Within PBEsol, orthorhombic PdPt4Fe5 (space group No. 47) (under 4 GPa pressure) is found to have a lattice constant a of 2.666 Å, a b-axis lattice constant of 3.692 Å, a c lattice constant of 13.34 Å, a crystal density of 14.74 g/cc, an average nearest-neighbor distance of 2.636 Å and a distance from iron to the closest atom in its first coordination shell of 2.629 Å. triclinic C16H11N3 (space group No. 2) was studied in r2SCAN+D3(BJ) (remark: doubtful), where its hole effective mass (harmonic mean over directions) equals 2.824 m₀. Within r2SCAN, CuCrTe2 (space group R-3m) (at 4 GPa) is found to have an atomic volume of 25.5 Å3/atom. rhombohedral InCrF6 (space group No. 148) was studied in MACE-MPA-0 (machine-learned potential), where its frequency of the lowest Γ-point optical mode (negative values denote imaginary frequencies) equals 104.6 1/cm. tetragonal ScBaGeF (space group No. 129) (lattice parameters set to BaScSiF values) was studied in PBEsol, where its shear modulus (VRH average) equals 23.70 GPa, its VRH-averaged elastic modulus E equals 60.51 GPa, its C11 equals 92.34 GPa, its C12 equals 25.30 GPa, its C13 equals 33.52 GPa and its C33 equals 50.38 GPa. Ba2SnSb2 (space group Immm) (on the lattice of Ba2SnBi2) was studied in HSE06, where its density of states within about 0.2 eV of the Fermi energy equals 0.310 states/eV per atom. Within WC, orthorhombic MnPt2Fe (space group No. 47) (remark: not the ground state) is found to have a theoretical VBM–CBM gap of 0.00 eV. Within r2SCAN, DyAgCu4 (space group F-43m) (on the lattice of UAgCu4) is found to have a density of states within about 0.2 eV of the Fermi energy of 1.416 states/eV per atom, a spin polarisation in the vicinity of the Fermi level of -58.80 % and a maximum local spin moment of 4.749 μ_B.